DFT results

Q: What does r2SCAN meta-GGA give for C hopping between interstitial positions in cubic Ta (Im-3m) (highest-energy TS for 3D migration, C neighbors: 4 Ta)?
A: The shortest C-Ta distance is 2.06 Å, the distance of C from the nearest ideal Ta site is 1.85 Å and the length of C's hop is 1.65 Å.

Task: estimate the DD-PBE0 on HSE06 geometries result for B replacing Si next to Sn replacing Si in low quartz (SiO₂) (charge 0, spin 1/2, about C1 symmetry, nucleus: Si with 4 O at 1.60 to 1.65 Å, 3.11 Å from the atom with the most spin) (remark: the isotropic part lacks core polarization).
Answer: isotropic ²⁹Si hyperfine coupling a 17.8 MHz and axial ²⁹Si hyperfine coupling b (A∥ = a + 2b) -0.44 MHz

Task: estimate the r2SCAN meta-GGA result for Si-site Pt impurity at the 30-degree Shockley partial dislocation in cubic Si (Fd-3m) (Burgers vector 1/6⟨112⟩, line along ⟨110⟩, glide plane (111), core structure: glide set, with its core atoms paired along the line, one defect per 15.4 Å of line).
Answer: distance from Pt to its nearest atom (at the core, charge 0) 2.35 Å, Löwdin charge of Pt (at the core, charge 0) 0.32 e, distance of its best site from the core's centre (charge 0) 1.9 Å and excess Voronoi volume of its best site in the clean core (charge 0) 8.2 %

Q: What does transition-state theory on HSE06-D3(BJ)//r2SCAN+rVV10 give for the reaction O-[C3H9Si]* + MoO2Cl2 → O-MoO2Cl* + [C3H9Si]Cl at a full inhibitor layer of hexamethyldisilazane (bound by SiMe3(NHSiMe3) + H* → SiC3H9* + SiC3H11N; 2.7 per nm²), less one molecule per cell, on amorphous Al₂O₃ with 7.2×10¹⁴ OH/cm² (1.11 nm² supercell, gas pressure 10 Pa) (remark: not checked against measurements; one patch of a glass that a learned potential made; the slab has a lower form; with estimated vibrations)?
A: The log10 of the rate constant of the reaction from the adsorbed state in s⁻¹ (400 °C) is 1.3.

Task: estimate the binary-encounter-Bethe (BEB) theory on Hartree-Fock orbitals with an ωB97M-V threshold result for gaseous MnCp (name: (cyclopentadienyl)manganese) (remark: not checked against measurements; Hartree-Fock's electronic state may differ from DFT's).
Answer: total electron-impact ionization cross section at 8 eV 0.348 Å², total electron-impact ionization cross section at 10 eV 1.37 Å², total electron-impact ionization cross section at 12 eV 2.53 Å², total electron-impact ionization cross section at 15 eV 3.97 Å², total electron-impact ionization cross section at 20 eV 6.74 Å² and total electron-impact ionization cross section at 30 eV 10.7 Å²

Q: What does RPBE ΔSCF on r2SCAN+rVV10 geometries give for a surface Ru atom (bonded to 9 Ru, and to C of the adsorbate; 0.1 Å above the adsorbate-free surface's top heavy atom) beside reacted EtI (split into C2H5 (on Ru) and I (on Ru)) on pristine ruthenium (0001) substrate (at a coverage of 0.99/nm²) (remark: its lab check passed, but had no case like this; other products may be lower)?
A: The core-level Ru 3d5/2 binding energy (from the Fermi level, calibrated to one measured line) is 279.69 eV and the core-level Ru 3d5/2 binding-energy shift (relative to the substrate's own line) is -0.31 eV.

Task: estimate the r2SCAN+rVV10 result for tetragonal (P42/nmc) Hf₀.₅Zr₀.₅O₂ doped with 6.25 at.% Ti (cation basis) (ε_xx = ε_yy = 0% referred to the polar phase's (001) plane, this phase's own lowest-energy orientation, one SQS realization, Hf₁₅Zr₁₅Ti₂O₆₄) (remark: this method missed its lab check; the tetragonal cell is distorted, and is tetragonal only on average).
Answer: mean static permittivity (at fixed strain) 53.1, static permittivity normal to the film (at fixed strain, with its fourfold axis in the film's plane) 79.0, lowest principal static permittivity (at fixed strain) 18.1, middle principal static permittivity (at fixed strain) 59.6 and highest principal static permittivity (at fixed strain) 81.5

Task: estimate the harmonic transition-state theory on r2SCAN+rVV10//rev-vdW-DF2 result for the reaction RhCl(CO)* → Rh(CO)* + Cl* on Al/Rh-terminated RhAl(110) (remark: the same calculation in rev-vdW-DF2 missed its lab check on barriers).
Answer: log10 of the forward rate constant in s⁻¹ (200 °C) 6.1, log10 of the forward rate constant in s⁻¹ (300 °C) 7.2, log10 of the forward rate constant in s⁻¹ (400 °C) 8.1 and log10 of the backward rate constant in s⁻¹ (300 °C, per site at unit coverages) 9.2

Task: estimate the optB88-vdW//rev-vdW-DF2 result for the reaction Mo((CH3)3CN)2Cl2* → Mo(CH3C(CH2)(CH3)N)((CH3)3CN)Cl2* + H* on Mo(110) (remark: the same calculation in rev-vdW-DF2 missed its lab check; it probably has a faster way to split).
Answer: activation barrier from the adsorbed reactant 0.81 eV and energy of the transition state relative to the gas-phase reactant -4.73 eV

Q: What does harmonic transition-state theory on rev-vdW-DF2 give for SiF₄(ads) → SiF₃(ads) + F(ads) on tetragonal MoSi₂(112) (Si termination, F precoverage 14.5 nm⁻²) (in-plane cell area 1.24 nm²) (remark: this method missed its lab check on clean surfaces' barriers; the surface itself rearranges; the layer rearranges into a higher form than its reference, and a lower one may exist; an adsorbed state may be short-lived; the layer has a lower arrangement that the search missed; counts from the reactant's rearranged layer; the top may be too high, as its layer is in a higher form than the reactant's; may include a further rebuilding of the surface; only an estimate, as no saddle converged)?
A: The log10 of the backward rate constant in s⁻¹ (300 °C, per site at unit coverages) is -7.9.

Q: What does DFT-LDA give for a 5-layer-thick WS₂ film stacked AbA-BcB-AbA-BaB-AbA (sites labeled bottom to top, uppercase for anions and lowercase for cations) (remark: not checked against measurements)?
A: The spacing between the facing atomic planes of layers 1 and 2 (from the bottom) is 2.936 Å, the spacing between the facing atomic planes of layers 2 and 3 (from the bottom) is 2.941 Å, the spacing between the facing atomic planes of layers 3 and 4 (from the bottom) is 2.953 Å and the spacing between the facing atomic planes of layers 4 and 5 (from the bottom) is 2.949 Å.

Q: What does PBE0-D3(BJ)/SMD//B3LYP-D4 give for the aqueous cleavage of the Si-O bond of Si(OSi(OH)3)(OH)2-OSi(OH)3 (a cluster model of SiO2) by HF2⁻ (explicit solvation by 3 further H2O, 1 mol dm⁻³ etchant, by an associative mechanism) (remark: this method missed its lab check)?
A: The Gibbs energy barrier at 25 °C (largest rise from the reactants or any minimum reached first) is 49.1 kJ/mol and the log10 of the Eyring rate per bond in s⁻¹ (25 °C, 1 mol/L of etchant) is 4.2.

Q: What does r2SCAN meta-GGA give for a substitutional nitrogen impurity (N_O) in amorphous In-Ga-Zn-O of composition In:Ga:Zn = 10:1:1 (charge +1, as N bonded to an O, with O bonded to Ga at 1.93 Å, In at 2.42 Å, and N bonded to In at 2.13 Å, In at 2.15 Å, In at 2.29 Å) (remark: a learned potential made the glass)?
A: The O-N bond length is 1.516 Å, the highest harmonic wavenumber of the defect's atoms, with the host held is 785 cm-1, the Bader charge of that O is -0.91 e and the Bader charge of that N is -0.86 e.

Task: estimate the PBEsol + Boltzmann transport with a constant relaxation time result for C15 ZrMo2 (Fd-3m) (r2SCAN structure) (remark: the same calculation in r2SCAN missed its lab check on Hall coefficients for a constant mean free path).
Answer: ordinary weak-field Hall coefficient at 295 K (negative if electron-like) 1.25 ×10⁻¹⁰ m³/C

Task: estimate the rev-vdW-DF2 result for CH3 adsorbed on Pt(111) (remark: this method missed its lab check).
Answer: adsorption energy (negative if bound) -2.28 eV and formation energy (against CH4(g) and H2(g)) 0.18 eV

Q: What does r2SCAN with semicore states give for an O atom (bonded to 1 In and 3 Zn at 1.97 to 2.15 Å) in amorphous InGaZnO_x (In/Ga/Zn molar ratio 1/1/4) (sample 2, generated by quenching, no defect introduced) (remark: such values missed their lab check; a learned potential made the glass)?
A: The quadrupole coupling C_Q of ¹⁷O is 2.22 MHz.

Q: What does r2SCAN+rVV10 give for a single Cu adatom on clean TiN(100) (remark: the program warned about an electronic state)?
A: The distance to the nearest N atom (at its lowest site) is 2.00 Å, the height above the clean surface's outermost atom (at its lowest site) is 1.86 Å, the Bader charge (at its lowest site) is -0.24 e and the magnitude of its Hirshfeld spin moment (at its lowest site) is 0.00 μB.

Task: estimate the r2SCAN on HSE06 geometries result for Sb replacing Hf in monoclinic HfZrO₄ (Pc) (polar orthorhombic phase, Hf and Zr in alternate (001) planes, charge -2, spin 1/2, about C1 symmetry, nucleus: O with 1 Hf at 2.01 Å and 2 Zr at 2.08 to 2.17 Å, 2.17 Å from the atom with the most spin) (remark: this charge is never the stable one; a lower, rearranged state exists; in a test radical the isotropic part was over 25% off the all-electron value).
Answer: isotropic ¹⁷O hyperfine coupling a -5.81 MHz and axial ¹⁷O hyperfine coupling b (A∥ = a + 2b) -4.99 MHz

Task: estimate the r2SCAN-D4//ωB97X-D3(BJ) result for the gas-phase dissociative electron attachment e⁻ + AlBrI → AlBr⁻ + I (remark: not checked against measurements).
Answer: thermochemical threshold energy at 0 K 1.49 eV

Task: estimate the DFT (PBEsol) result for a single Rh adatom on Rh(111) with a 3:1 Rh:Al mixed surface layer (remark: the added element's arrangement is assumed).
Answer: distance to the nearest Al atom (at its lowest site) 2.35 Å, height above the clean surface's outermost atom (at its lowest site) 1.73 Å, Bader charge (at its lowest site) -0.48 e and magnitude of its Hirshfeld spin moment (at its lowest site) 0.00 μB

Q: What does r2SCAN meta-GGA give for interstitial C in MgO (Fm-3m) (in the lowest form on its migration path) (remark: not checked against measurements)?
A: The isotropic principal value of the elastic dipole (positive if it expands the crystal) (charge +4, Fermi level at the valence band top) is 27.7 eV.

Q: What does PBE0-D3(BJ) give for the gas-phase reaction SiH2I2 → SiH2I + I?
A: The Si-I distance to the leaving ligand in the reactant is 2.431 Å, the total Wiberg-Mayer bond order to the leaving ligand is 1.00, the relaxed force constant of the bond that breaks is 188 N/m, the Bader charge on the leaving ligand in the reactant is -0.59 e and the electronic dissociation energy to unrelaxed fragments is 329 kJ/mol.

Task: estimate the r2SCAN-D4//ωB97X-D3(BJ) result for gaseous RuF(CO) (name: carbonylfluororuthenium) (remark: not checked against measurements; not a one-electron transition, so may not be a spectrum's first strong band).
Answer: vertical ionization energy 9.59 eV

Task: estimate the DFT (PBEsol) result for a single Ru atom adsorbed on Cu(100) with 1/4 of the top-layer Cu atoms replaced by Ru (remark: not checked against measurements; the added element's arrangement is assumed).
Answer: hopping diffusion barrier in the easiest direction 1.119 eV and barrier for exchange with a surface atom 0.402 eV

Task: estimate the r2SCAN+rVV10 result for 1T-HfS₂ monolayer, free-standing, with adjacent upper-face and lower-face S vacancies at minimum separation and one Zr atom (adsorption configuration, supercell of 46 atoms excluding the adatom).
Answer: highest filled level relative to the vacuum (on the atom's side) -5.48 eV and lowest empty level relative to the vacuum (on the atom's side) -4.90 eV

Task: estimate the r2SCAN meta-GGA result for an O atom (bonded to 3 In and 1 Ga at 1.87 to 2.33 Å) in amorphous In-Ga oxide (In:Ga = 2:1) (defect-free, quenched sample 1) (remark: such values missed their lab check; a learned potential made the glass).
Answer: quadrupole coupling C_Q of ¹⁷O 2.81 MHz and field-gradient asymmetry η 0.14

Task: estimate the RPBE//rev-vdW-DF2 result for fluorite-type ScH₂ (Fm-3m) (remark: not checked against measurements).
Answer: harmonic enthalpy of formation at 298 K (from solid Sc and H2 gas at 1 bar) -0.560 eV/atom

Task: estimate the harmonic transition-state theory on r2SCAN+rVV10//rev-vdW-DF2 result for the bond scission step SiH₂Cl₂* → SiH₂Cl* + Cl* on the Co/Si-terminated (100) facet of CoSi decorated with Co adatoms at 20.5 nm⁻² (in-plane cell area 1.17 nm²) (remark: the same calculation in rev-vdW-DF2 missed its lab check on clean surfaces' barriers; the energy of spin polarization is rev-vdW-DF2's; the saddle is mainly another motion than the bond's breaking; the slab's lower magnetic state isn't used; further bonds break past the saddle).
Answer: log10 of the reaction probability per collision from the gas (300 °C) 0.0

Task: estimate the rev-vdW-DF2 result for an ordered monolayer of the phosphonic acid C8H19O3P (R-PO(OH)2 → RPO3* + H2, R = octyl) on pristine (111) facet of Au (3.43 molecules/nm², 1 per cell) (remark: this kind of calculation missed its lab check; such tilts were far too large; without the herringbone reconstruction).
Answer: tilt of the tails from the surface normal 50 degrees

Task: estimate the RPBE ΔSCF on r2SCAN+rVV10 geometries result for a B atom (bonded to 3 F, and to Si of the surface) of intact adsorbed BF3 on clean C54-TiSi₂(001) (at a coverage of 0.64/nm²) (remark: its lab check passed, but had no case like this; the thin slab distorts; the surface is metastable, as it has a lower form).
Answer: core-level B 1s binding energy (from the Fermi level, calibrated to one measured line) 192.65 eV

Task: estimate the ωB97M-V/SMD//B3LYP-D4 result for the aqueous cleavage of the In-P bond of In(OH)2(H2O)-PH2 (a cluster model of InP) by HBr (3 further explicit waters, etchant at 1 mol/L, its parts already together, a path on which the metal first binds the new group) (remark: this method missed its lab check; a lower path may exist; the metal has fewer neighbors than in many solids, so may react far more easily than its film; the metal may hold too few waters; ωB97M-V's barriers on metals are below measured ones).
Answer: gas-phase electronic part of the Gibbs energy barrier at 25 °C 199.7 kJ/mol, continuum solvation part of the Gibbs energy barrier at 25 °C -67.4 kJ/mol, zero-point part of the Gibbs energy barrier at 25 °C -10.6 kJ/mol, thermal enthalpy part of the Gibbs energy barrier at 25 °C 1.4 kJ/mol and entropic (-TΔS) part of the Gibbs energy barrier at 25 °C -2.5 kJ/mol

Task: estimate the one-shot HSE06 on r2SCAN+rVV10 orbitals and geometries result for a free-standing (011) film of 8 cation layers cut from monoclinic (P21/c) ZrO2 (with 3 H2O taken up on each face per 38 Å² cell) (remark: not checked against measurements; sensitive to the arrangement of H; the k-mesh can miss a band edge).
Answer: ionisation energy (mean of both faces) 6.80 eV, electron affinity (mean of both faces) 1.23 eV and calculated band gap (counting any surface states) 5.58 eV